DFT-HSE06 gives rutile VO2 an ion-clamped dielectric constant of 7.78, a refractive index n of 2.79, a birefringence magnitude of 0.123, an electronic zero-frequency reflectivity R(0) of 0.223 and an electronic polarizability of 4.88 Å³ per formula unit. In experiments on VO2 (P42/mnm), the electronic permittivity is 9 (rutile, along c, 353 K, metallic phase, free-carrier contribution excluded, infrared lattice modes). In experiments on VO2 (rutile, P42/mnm), the refractive index is 1.332 (film, at 1500 nm, 338 K, metallic phase, CVD at 550 °C, 0.6 L/min O2, transmittance and reflectance fit).
DFT-r2SCAN gives NaSr3BiO6 in R-3c a static k value of 13.3.
r²SCAN+rVV10 predicts that BaIn2Te4 in Cccm has a calculated bandgap energy of 1.25 eV.
DFT-r2SCAN gives TiSnO4 in I4_1md an ion-clamped dielectric constant of 5.36, an ionic dielectric constant of 94.8, a refractive index n of 2.32, a birefringence magnitude of 0.152, an electronic zero-frequency reflectivity R(0) of 0.157 and an electronic polarizability of 9.57 Å³ per formula unit.
DFT-r2SCAN predicts that BeSnN2 in Pna2_1 (calculated at 300 K) has a phononic part of the thermal conductivity of 20 W/mK, a lattice thermal conductivity without isotope scattering of 22 W/mK, a lattice thermal conductivity including grain-boundary scattering (100 nm grains) of 8.9 W/mK, a lattice thermal diffusivity of 8.2 mm²/s, a heat capacity at constant volume (C_v) of 2.46 MJ/(m³ K) and a specific-heat-weighted anharmonic phonon linewidth in percent of frequency of 0.56.
r²SCAN with spin–orbit coupling gives holes in ScTaO4 in Pnc2 a Seebeck coefficient (1e+18 cm⁻³ doping, 600 K) of 838 uV/K, a Seebeck coefficient (1e+19 cm⁻³ doping, 600 K) of 640 uV/K, a Seebeck coefficient (1e+20 cm⁻³ doping, 600 K) of 442 uV/K and a Seebeck coefficient (1e+21 cm⁻³ doping, 600 K) of 248 uV/K.
DFT-r2SCAN predicts that BaSr4Au2O8 in I4/mmm (calculated at 600 K) has a 100 × F_cubic/F_harmonic at classical thermal displacements of 24, a percentage contribution of four-phonon processes to the scattering of heat-carrying phonons of 19 and a percentage of lattice thermal conductivity from wave-like tunnelling of 21.
DFT-HSE06 gives NaSCN in Pnma an ion-clamped dielectric constant of 2.63, a refractive index n of 1.62, a birefringence magnitude of 0.242, an electronic zero-frequency reflectivity R(0) of 0.056 and an electronic polarizability of 6.33 Å³ per formula unit.
HSE06 with spin–orbit coupling gives electrons in Rb2AgTaS4 in Fddd a Seebeck coefficient (1e+18 cm⁻³ doping, 900 K) of -781 uV/K, a Seebeck coefficient (1e+19 cm⁻³ doping, 900 K) of -583 uV/K, a Seebeck coefficient (1e+20 cm⁻³ doping, 900 K) of -384 uV/K and a Seebeck coefficient (1e+21 cm⁻³ doping, 900 K) of -184 uV/K.
r²SCAN+rVV10 predicts that Ba3SiS5 in Pnma has a Ba rms displacement from equilibrium along a, ⟨u_a²⟩^(1/2), at 298 K of 0.107 Å, a square root of the b-axis mean-square displacement of Ba at 298 K of 0.098 Å, an rms thermal displacement of Ba atoms parallel to c at 298 K of 0.112 Å, a Si rms displacement from equilibrium along a, ⟨u_a²⟩^(1/2), at 298 K of 0.091 Å, a square root of the b-axis mean-square displacement of Si at 298 K of 0.084 Å and an rms thermal displacement of Si atoms parallel to c at 298 K of 0.089 Å.
DFT-r2SCAN predicts that BaTa2O6 in C2/m has a single-axis rms displacement u_rms (Ba, 0 K) of 0.041 Å, a single-axis rms displacement u_rms (Ta, 0 K) of 0.028 Å and a single-axis rms displacement u_rms (O, 0 K) of 0.058 Å.
DFT-r2SCAN gives GeB3 in Imma an ion-clamped dielectric constant of 10.4, an ionic dielectric constant of 1.41, a refractive index n of 3.22, a birefringence magnitude of 0.434, an electronic zero-frequency reflectivity R(0) of 0.277 and an electronic polarizability of 7.69 Å³ per formula unit.